Simulation summary

Q: What does r²SCAN give for tetragonal Ru5Ta4Ge (P4/mmm, No. 123)?
A: The total DOS at the Fermi energy calculated with SOC is 0.71 per eV per atom.

Task: estimate the r²SCAN+rVV10 result for orthorhombic UPdBa2S5 (Cmc21, No. 36).
Answer: total DOS at the Fermi energy calculated with SOC 0.47 per eV per atom

Task: estimate the r²SCAN result for orthorhombic SnIn2Ir3Y3 (Amm2, No. 38).
Answer: total DOS at the Fermi energy calculated with SOC 0.62 per eV per atom

Task: estimate the r²SCAN result for trigonal Nb6SnS8 (P-3, No. 147).
Answer: total DOS at the Fermi energy calculated with SOC 0.14 per eV per atom

Q: What does r²SCAN give for tetragonal SnRu5Y2B2 (P4/mbm, No. 127)?
A: The total DOS at the Fermi energy calculated with SOC is 0.76 per eV per atom.

Q: What does r²SCAN give for monoclinic SnIn5Pt3 (C2/c, No. 15)?
A: The total DOS at the Fermi energy calculated with SOC is 0.35 per eV per atom.

Task: estimate the r²SCAN result for Pd4Pt4Al (I4/mmm).
Answer: total DOS at the Fermi energy calculated with SOC 1.13 per eV per atom

Task: estimate the r²SCAN result for SrSn3 (R-3m).
Answer: total DOS at the Fermi energy calculated with SOC 0.41 per eV per atom

Q: What does r²SCAN give for monoclinic Ga2Au6Y (C2/m, No. 12)?
A: The total DOS at the Fermi energy calculated with SOC is 0.36 per eV per atom.

Task: estimate the r²SCAN result for hexagonal Au3Ca5 (P63/mcm, No. 193).
Answer: total DOS at the Fermi energy calculated with SOC 0.62 per eV per atom

Task: estimate the r²SCAN result for ScZrPt2Sn2 (R3m).
Answer: total DOS at the Fermi energy calculated with SOC 0.53 per eV per atom

Q: What does r²SCAN give for cubic PtMn4Nb (F-43m, No. 216)?
A: The total DOS at the Fermi energy calculated with SOC is 0.85 per eV per atom and the cohesion energy calculated with SO coupling is 4.20 eV atom⁻¹.

Q: What does r²SCAN give for cubic Al16Pt7Zr6 (Fm-3m, No. 225)?
A: The total DOS at the Fermi energy calculated with SOC is 0.29 per eV per atom and the cohesion energy calculated with SO coupling is 5.38 eV atom⁻¹.

Q: What does r²SCAN give for orthorhombic BiGaPd4 (Pmna, No. 53)?
A: The total DOS at the Fermi energy calculated with SOC is 0.39 per eV per atom.

Q: What does r²SCAN give for rhombohedral Sn3InAu3 (R-3, No. 148)?
A: The total DOS at the Fermi energy calculated with SOC is 0.39 per eV per atom.

Q: What does r²SCAN give for Nb3V2W3 (Immm)?
A: The total DOS at the Fermi energy calculated with SOC is 0.84 per eV per atom and the cohesion energy calculated with SO coupling is 6.39 eV atom⁻¹.

Task: estimate the r²SCAN result for hexagonal ScTh2B6C3 (P6/mmm, No. 191).
Answer: total DOS at the Fermi energy calculated with SOC 0.23 per eV per atom

Q: What does r²SCAN give for monoclinic Ga5Au2Mg4 (P2/m, No. 10)?
A: The total DOS at the Fermi energy calculated with SOC is 0.31 per eV per atom.

Task: estimate the r²SCAN result for monoclinic Sn2Co2Ca2C (C2/m, No. 12).
Answer: total DOS at the Fermi energy calculated with SOC 0.37 per eV per atom

Task: estimate the r²SCAN result for Sr2AuSi2 (C2/m).
Answer: total DOS at the Fermi energy calculated with SOC 0.42 per eV per atom

Task: estimate the r²SCAN result for orthorhombic Pt3Co (Pmmm, No. 47).
Answer: total DOS at the Fermi energy calculated with SOC 0.91 per eV per atom and cohesion energy calculated with SO coupling 5.09 eV atom⁻¹

Task: estimate the r²SCAN result for hexagonal Sn3IrLa3Ge2 (P-62m, No. 189).
Answer: total DOS at the Fermi energy calculated with SOC 0.57 per eV per atom

Task: estimate the r²SCAN result for orthorhombic PtZr3S (Cmcm, No. 63).
Answer: total DOS at the Fermi energy calculated with SOC 0.72 per eV per atom and cohesion energy calculated with SO coupling 6.21 eV atom⁻¹

Task: estimate the r²SCAN result for orthorhombic Ga2ZnPt2PdZr3 (Amm2, No. 38).
Answer: total DOS at the Fermi energy calculated with SOC 0.30 per eV per atom

Q: What does r²SCAN+U+rVV10 give for rhombohedral Co2PbRbBr8 (R-3, No. 148)?
A: The total DOS at the Fermi energy calculated with SOC is 0.64 per eV per atom.

Task: estimate the r²SCAN result for orthorhombic AuYbSi (Imm2, No. 44).
Answer: total DOS at the Fermi energy calculated with SOC 1.14 per eV per atom

Q: What does r²SCAN+rVV10 give for Y4CuAt5 (C2/m)?
A: The total DOS at the Fermi energy calculated with SOC is 0.33 per eV per atom.

Q: What does r²SCAN+rVV10 give for Nd3MnBi5 (P63/mcm) (remark: 4f levels left out)?
A: The total DOS at the Fermi energy calculated with SOC is 0.45 per eV per atom.

Q: What does r²SCAN give for tetragonal Ga2PtPdBa (P4/nmm, No. 129)?
A: The total DOS at the Fermi energy calculated with SOC is 0.53 per eV per atom.

Task: estimate the r²SCAN result for hexagonal Ti3C2Sb (P63/mmc, No. 194).
Answer: total DOS at the Fermi energy calculated with SOC 0.40 per eV per atom

Q: What does r²SCAN give for tetragonal IrYLa2Ca (P4/mmm, No. 123)?
A: The total DOS at the Fermi energy calculated with SOC is 1.34 per eV per atom and the cohesion energy calculated with SO coupling is 4.41 eV atom⁻¹.

Task: estimate the r²SCAN result for hexagonal Sn3Zr5Te (P63/mcm, No. 193).
Answer: total DOS at the Fermi energy calculated with SOC 0.32 per eV per atom